When Li2Zn3O4 (space group Cmcm) is calculated with DFT (r2SCAN), the ΔHf is -1.73 eV atom⁻¹. We ran DFT (r2SCAN) on V4C3N (space group Pm-3m) and found that its net spin moment is 0.00 μB/atom. When Ca1 Cr1 O6 Sr1 Tc1 (space group No. 4) is calculated with DFT (r2SCAN), the net spin moment is 0.10 μB/atom. We ran PBE0 on Rb2ZrF6 (space group I4/m) and found that its net spin moment is 0.00 μB/atom. When N1 O1 Ta1 (space group No. 29) is calculated with hybrid DFT (HSE06), the net spin moment is 0.00 μB/atom. When EuPb3 (space group Pm-3m) is calculated with r2SCAN+rVV10, the net spin moment is 0.00 μB/atom. We ran r2SCAN+rVV10 on Hg1 Mo1 Te1 (space group No. 194) and found that its net spin moment is 0.00 μB/atom. When Co1 La1 O3 (space group No. 2) is calculated with r2SCANh, the calculated Eg^dir is 1.94 eV and the volumetric mass density is 7.19 g/cc. As measured, Co1 La1 O3 (R-3c) has a density of 7280 kg/m³ (298 K, from lattice constants). As measured, Co1 La1 O3 (perovskite, R-3c) has a band gap of 0.8 eV (approximate value). We ran DFT (r2SCAN) on Al2 Hf1 Ni3 (space group No. 164) and found that its ΔHf is -0.61 eV atom⁻¹. When Ba2 Fe2 O5 (space group No. 123) is calculated with r2SCAN+U, the ΔHf is -2.32 eV atom⁻¹. When Mn1 O4 Ru1 (space group No. 109) is calculated with r2SCAN+U, the volumetric mass density is 6.11 g/cc and the density of states at the Fermi level is 0.094 per eV per atom. When F6 Fe2 Li1 (space group No. 3) is calculated with r2SCAN+U, the volumetric mass density is 3.82 g/cc and the decomposition energy (negative if stable) is 30 meV per atom. When CuPt-ordered InGaP2 (space group R3m) is calculated with HSE06 with spin-orbit coupling, the calculated energy band gap is 1.45 eV. Measurements on it find a band gap of 1.8 eV (CuPt-ordered, 298 K, spontaneously ordered sample, approximate value). We ran DFT (r2SCAN) on Ba1 K2 S2 (space group No. 164) and found that its atomic volume is 32.8 A^3/atom. When Mn2 Mo1 O6 Ti1 (space group No. 1) is calculated with r2SCAN+U, the volumetric mass density is 5.14 g/cc and the decomposition energy (negative if stable) is 25 meV per atom. When Cu2 Fe1 Na3 O6 (space group No. 12) is calculated with DFT (HSE06), the bandgap of the HSE06 calculation used as input to G0W0 is 1.77 eV. When Br1 In1 S1 (space group No. 31) is calculated with DFT (r2SCAN), the atomic volume is 30.8 A^3/atom. We ran r2SCAN+D4 on Cl3 H1 O3 S2 (space group No. 1) (spin-paired calculation) and found that its ΔHf is -0.61 eV atom⁻¹. We ran r2SCAN+rVV10 on Cl6 Hg1 Pb2 (space group No. 174) and found that its atomic volume is 24.5 A^3/atom. We ran DFT (r2SCAN) on LiLa3MnSb4 (space group I212121) and found that its calculated energy band gap is 0.25 eV. We ran DFT (r2SCAN) on Cd1 Li2 Sn1 (space group No. 194) and found that its ΔHf is -0.34 eV atom⁻¹. We ran hybrid DFT (HSE06) on half-Heusler MgAgAs and found that its calculated Eg^dir is 0.17 eV. We ran DFT (r2SCAN) on Cl6 Gd1 K1 Rb2 (space group No. 225) and found that its calculated energy band gap is 4.55 eV. We ran DFT (PBE) on Al3 Pd2 Y1 (space group No. 191) and found that its net spin moment is 0.00 μB/atom. When Cd1 Cl1 O15 Rb4 V5 (space group No. 75) is calculated with DD-r2SCANH with spin-orbit coupling, the DD-r2SCANH minimum direct gap minus fundamental gap is 0.04 eV. When Sr2HfZrO6 (space group I4/m) is calculated with DFT (r2SCAN), the ΔHf is -3.61 eV atom⁻¹. We ran r2SCAN, harmonic on filled skutterudite YFe4P12 and found that its r2SCAN wavenumber of the lowest Γ-point optical phonon (negative when imaginary) is 101 cm^-1, its maximum Γ-point phonon frequency ω_max (r²SCAN, no non-analytic term correction) is 418 cm^-1, its r2SCAN frequency of the softest cell-doubling mode (imaginary shown as negative) is 86 cm^-1, its frequency of the most unstable phonon mode from r2SCAN (negative, or 0 if all modes are stable) is 0 cm^-1, its phonon cutoff frequency from r2SCAN is 447 cm^-1 and its ⟨ωph⟩ (r2SCAN) is 304 cm^-1. When Cs3 Cu1 O2 (space group No. 11) is calculated with DFT (r2SCAN), the net spin moment is 0.00 μB/atom. When Hf1 O12 Sr4 Ti3 (space group No. 65) is calculated with hybrid DFT (HSE06), the net spin moment is 0.00 μB/atom. When Al1 Co1 Hf1 V1 (space group No. 216) is calculated with DFT (PBE), the calculated Eg^dir is 0.31 eV. We ran DFT (r2SCAN) on ordered Na0.5Li0.5Si (space group No. 15) and found that its net spin moment is 0.00 μB/atom. We ran DFT (r2SCAN) on Ni6 Si1 Ti1 (space group No. 225) and found that its volumetric mass density is 8.17 g/cc, its energy of cohesion is 5.06 eV atom⁻¹ and its density of states at the Fermi level is 0.252 per eV per atom.